Computed values

Formula & Symmetry & System & Functional & Remark & Result \\
\hline
ordered Mg0.75Zn0.25Se & P-43m, cubic & Cd_i & the study of a defect in DD-RSH-CAM (with r2SCAN+rVV10's lattice and size correction) & - & defect's donor level by DD-RSH-CAM, below the conduction-band bottom 0.97 eV; defect's acceptor level by DD-RSH-CAM, above the valence-band top 3.79 eV; defect's deepest level by DD-RSH-CAM, from the nearer band edge 1.08 eV \\
ZnInSbSe & R3m & (11-23) surface & r2SCAN+rVV10 & - & surface energy 0.5 J/m² \\
Sr7CdAl12O24Se2 & R3m & (11-20) surface & r2SCAN & perhaps lowered by a distortion & surface energy 1.2 J/m² \\
La5PtSe4 & I4/mmm & - & HSE06 & - & density 7.12 g/cm³; energy above competing phases 29 meV/atom \\
MgCd2ZnS4 & I-42m & - & HSE06 & - & calculated band gap 2.9 eV \\
Sc3Zn3N (211) surface & Fd-3m, cubic & - & r2SCAN & - & surface energy 1.6 J/m² \\
lutetium(III) telluride & Fddd, orthorhombic & start: r²SCAN, carriers: electrons & G0W0 from r2SCAN, with spin-orbit coupling where it matters, at 300 K & - & density-of-states mass of the electrons by G0W0 0.87 mₑ \\
Cs2Li2HfSe4 & C222, orthorhombic & - & G0W0 from r2SCAN (with r2SCAN's spin-orbit coupling added) & - & calculated least direct gap by G0W0 with spin-orbit coupling 4.69 eV; calculated excess of the least direct gap over the band gap by G0W0 with spin-orbit coupling 0.32 eV \\
In7CrSi4F24 & P-43m, cubic & - & PBE0 & - & energy of formation -2.6 eV per atom \\
Sr4Ca11CdO16 & I4/mmm, tetragonal & - & r2SCAN0 & - & calculated band gap 6.0 eV \\
Cu4In3AlSe8 & P1 & - & r2SCAN+rVV10 & - & shear modulus 25 GPa; Young's modulus 66 GPa \\
Ti3MoRe2 & Cmmm, orthorhombic & - & r2SCAN & - & shear modulus 44 GPa; Young's modulus 125 GPa \\
Cs2Ti5O11 & C2/m & - & r2SCAN+U & - & mass that the first step gives off as O2 0.8 % \\
Na12Cd7In & Cm, monoclinic & - & r2SCAN+rVV10 & - & net moment 0.0 μB per atom \\
Cs2Pd3S4 & Fmmm, orthorhombic & - & HSE06 & - & calculated band gap 2.4 eV \\
Rb3Au3I8 & C2/c, monoclinic & - & r2SCAN+rVV10 & - & shear modulus 5 GPa; Young's modulus 13 GPa \\